Calculated properties

We ran r2SCAN on Sn on Al's site in α-Al2O3 (R-3c) (charge +1) and found that its Sn self-force constant along the softest principal axis is 31.5 eV/Å², its on-site force constant of Sn along the intermediate principal axis is 38.8 eV/Å² and its maximum principal value of the onsite force-constant tensor Φ_ii of the tin atom is 38.8 eV/Å².